Computed values

DFT-r2SCAN gives Ca₂PdGa₂ (C2/m) a formation enthalpy of -0.66 eV per atom.
DFT-r2SCAN gives MnGa2S4 (I-4) a magnetic moment per atom of 0.00 μB/atom.
DFT-r2SCAN predicts that Ca3Ru2Ga9 (Immm) has a Ru-site Vzz of -3.91 ×10²¹ V/m², a Ru-site field-gradient asymmetry parameter of 0.99, a Ru quadrupolar coupling constant CQ (absolute value) of 43.5 MHz and a Ru NQR frequency ν_NQR (highest line) of 11.5 MHz.
r2SCAN+SOC predicts that Ca₃Co₄Ga₄ (I4̄3m) has a Co orbital moment for magnetization along the b axis of 0.063 μB and an orbital magnetic moment of cobalt with spins along the a axis of 0.069 μB.